formula & space group & system & theory & result \\
\hline
ScGe2SbS5 & P3m1 & sheet, 1 layer & rVV10 & heat of formation -0.79 eV per atom \\
TiPtCuAl3 & Amm2, orthorhombic & (010) surface plane, 5.5 Å film & EAM (force field) & γ_surf 1.34 J m-2 \\